DFT results

In4Al2P3As3 [Pmm2], neutral As vacancy (site 1 of 3), 24-atom cell, from the pure elements by GGA-PBEsol => formation energy 2.9 eV
In3Al2NP4 [Cm], neutral interstitial H atom, pure-element reservoirs, 30-atom supercell by BLYP+D3 (remark: doubtful: it includes the strain energy of another functional's geometry) => formation energy 0.7 eV
Sc5AsSe4 [Immm], neutral Se monovacancy (site 1 of 2), pure-element reservoirs, 30-atom supercell by GGA-PBEsol => formation energy 3.7 eV
Pb5SnS6 [C2/m], neutral S-on-Pb antisite (site 1 of 3), pure-element reservoirs, 36-atom supercell by r2SCAN+rVV10+SOC (remark: doubtful: it includes the strain energy of another functional's geometry) => formation energy 1.5 eV
La2CN3Cl [Cmmm], neutral Cl monovacancy, pure-element reservoirs, 28-atom supercell by r2SCAN meta-GGA => formation energy 4.8 eV
CrPd3 [Fmmm], neutral interstitial O atom, 32-atom supercell, Pd-rich conditions by r2SCAN meta-GGA => formation energy -0.3 eV
SiSn [P3m1], neutral Si monovacancy (site 1 of 4), 32-atom supercell, Sn-rich conditions by r2SCAN meta-GGA => formation energy 1.9 eV
ZrTa2AlC2 [P63/mmc], neutral interstitial O atom, pure-element reservoirs, 48-atom supercell by r2SCAN+rVV10 (remark: doubtful: it includes the strain energy of another functional's geometry) => formation energy -4.0 eV
CdZn3S3Se [P3m1], neutral Zn monovacancy (next to 4 S), pure-element reservoirs, 32-atom supercell by HSE06 hybrid DFT (remark: doubtful: it includes the strain energy of another functional's geometry) => formation energy 5.2 eV
Zr5Ru6Al [Immm], neutral Zr monovacancy (site 3 of 3), pure-element reservoirs, 24-atom supercell by PET-OMAD-S (machine-learned potential) => formation energy 4.4 eV
Nb8As3P5 [Cmm2], neutral As monovacancy (site 1 of 2), pure-element reservoirs, 32-atom supercell by HSE06 hybrid DFT (remark: doubtful: it includes the strain energy of another functional's geometry) => formation energy 4.2 eV
ScSb3Se6 [P1], neutral Se-on-Sb antisite (site 2 of 3), pure-element reservoirs, 30-atom supercell by PET-OMat-S+D3(BJ) (machine-learned potential) => formation energy 1.6 eV
TaSn3S2Se6 [P3m1], neutral Ta monovacancy, pure-element reservoirs, 48-atom supercell by TM (remark: doubtful: it includes the strain energy of another functional's geometry) => formation energy 2.6 eV
Y2FeC2 [C2/m], neutral Y monovacancy (5-fold site), pure-element reservoirs, 30-atom supercell by r2SCAN+rVV10 (remark: doubtful: it includes the strain energy of another functional's geometry) => formation energy 4.8 eV
Ti2Ir2CoCuAl2 [P-4m2], neutral Cu-on-Al antisite, pure-element reservoirs, 32-atom supercell by GGA-PBEsol => formation energy 1.5 eV
CaMo2O4 [Cmcm], neutral Mo monovacancy, pure-element reservoirs, 42-atom supercell by r2SCAN meta-GGA => formation energy -1.2 eV
TiNbO4 [Cm], neutral O vacancy (site 8 of 9), 36-atom cell, from the pure elements by HSE06 hybrid DFT (remark: doubtful: it includes the strain energy of another functional's geometry) => formation energy 5.5 eV
Ti3CoS6 [R-3], neutral Ti vacancy (site 1 of 2), 30-atom cell, from the pure elements by r2SCAN+rVV10 (remark: doubtful: it includes the strain energy of another functional's geometry) => formation energy 4.5 eV
La4HfZrO10 [Amm2], neutral Hf self-interstitial, pure-element reservoirs, 48-atom supercell by MACE-MPA-0 (machine-learned potential) => formation energy 0.0 eV
Ba4SrB3N6 [Im-3m], neutral interstitial O atom, pure-element reservoirs, 28-atom supercell by r2SCAN meta-GGA => formation energy -5.7 eV
Cs2NH5 [Cm], neutral H monovacancy (site 1 of 4), pure-element reservoirs, 32-atom supercell by optB86b-vdW (remark: doubtful: it includes the strain energy of another functional's geometry) => formation energy 0.8 eV
InGa5As3Sb3 [Pmm2], neutral As monovacancy (site 3 of 3), pure-element reservoirs, 24-atom supercell by DFT-LDA (remark: doubtful: it includes the strain energy of another functional's geometry) => formation energy 3.0 eV
LaPdAgSn2 [P4/nmm], neutral interstitial H atom, pure-element reservoirs, 30-atom supercell by HSE06 hybrid DFT (remark: doubtful: it includes the strain energy of another functional's geometry) => formation energy 0.4 eV
LaGaSe2 [C2], neutral Ga monovacancy, pure-element reservoirs, 32-atom supercell by GGA-PBEsol => formation energy 0.7 eV
Hf2NbPd9 [P4/mmm], neutral Hf monovacancy, pure-element reservoirs, 24-atom supercell by HSE06 hybrid DFT (remark: doubtful: it includes the strain energy of another functional's geometry) => formation energy 2.4 eV
GaBP2 [Pmc21], neutral B vacancy, 32-atom cell, from the pure elements by GGA-PBEsol => formation energy 2.5 eV
LaAg4Sn [F-43m], neutral La monovacancy, pure-element reservoirs, 24-atom supercell by HSE06 hybrid DFT (remark: doubtful: it includes the strain energy of another functional's geometry) => formation energy 1.4 eV
CdIn2SiAs4 [I-42m], neutral Cd-on-In antisite, 32-atom cell, from the pure elements by DFT-LDA (remark: doubtful: it includes the strain energy of another functional's geometry) => formation energy 0.9 eV
Mg3Rh3In [R-3m], neutral In-on-Mg antisite, pure-element reservoirs, 28-atom supercell by SCAN+rVV10 (remark: doubtful: it includes the strain energy of another functional's geometry) => formation energy -0.2 eV
Ti5Rh3 [P63/mcm], neutral Rh monovacancy, 32-atom supercell, Ti-rich conditions by GGA-PBEsol => formation energy 1.6 eV
Si4CGe3 [P-4m2], neutral Ge vacancy (site 1 of 2), 64-atom cell, from the pure elements by optB88-vdW (remark: doubtful: it includes the strain energy of another functional's geometry) => formation energy 1.0 eV
In3Ga3PSb5 [Cm], neutral interstitial H atom, pure-element reservoirs, 36-atom supercell by GGA-PBEsol (remark: doubtful: the k-mesh, or the interpolation on it, may be too coarse) => formation energy 0.9 eV